Simulation summary

Al3Sc [Pm-3m], randomly placed interstitial F atoms, 5.8 per 100 lattice sites / r2SCAN on PBEsol geometries (remark: the interstitials may not be on their most stable site) / rough proportion of the projected density of states (PDOS) at the Fermi energy due to scandium: 68 % / rough proportion of the projected density of states (PDOS) at the Fermi energy due to aluminum: 30 % / rough proportion of the projected density of states (PDOS) at the Fermi energy due to fluorine: 1 %